[GGA-PBE] monoclinic AuAsO4 (space group #15): density = 5.58 g/cc, E_hull (compound itself excluded from the hull) = -80 meV/atom, crystal binding energy relative to isolated atoms = 3.81 eV atom⁻¹
[r2SCAN meta-GGA] trigonal SrAlSi2 (space group #164): E_form = -0.37 eV atom⁻¹